First-principles data

r²SCAN + spin-orbit coupling predicts that holes in Li2TiF6 (P42/mnm) has a thermoelectric power at 600 K and a carrier density of 1e+18 cm⁻³ of 757 μV K⁻¹, a thermoelectric power at 600 K and a carrier density of 1e+19 cm⁻³ of 559 μV K⁻¹, a thermoelectric power at 600 K and a carrier density of 1e+20 cm⁻³ of 362 μV K⁻¹ and a thermoelectric power at 600 K and a carrier density of 1e+21 cm⁻³ of 179 μV K⁻¹.